First-principles data

Calculations on the ligand dissociation step Ru(acac)(CO)(ad) → acac(ad) + Ru(CO)(ad) on the (0001) facet of Ru (acac: acetylacetonate) with rev-vdW-DF2 (remark: this method puts whole depositions too far uphill) yield a reaction energy at infinite separation of the adsorbed species of 0.14 eV.
With optB88-vdW//rev-vdW-DF2, we obtain for the surface reaction CH2CH* + O* ⟶ C2H2* + OH* on the Ir(211) slab (remark: not checked against measurements) a reaction energy at infinite separation of the adsorbed species of -0.01 eV.
Calculations on splitting of CH2CC* into co-products CH2* and C2* on the (111) face of molybdenum with RPBE//rev-vdW-DF2 (remark: not checked against measurements) yield a reaction energy at infinite separation of the adsorbed species of -0.02 eV.
Calculations on the reaction O-H* + MoO2Cl2 → O-MoO2Cl* + HCl at a full inhibitor layer of butanoic acid (bound by nPrCOOH + OH* → C4H7O2* + H2O; 3.4 per nm²) on amorphous SiO2 with 4.1 OH per nm² (1.45 nm² cell) with optB88-vdW//r2SCAN+rVV10 (remark: not checked against measurements; one patch of a glass that a learned potential made; the slab has a lower form) yield a ΔE_rxn (separated reactants → adsorbed products) of 0.61 eV.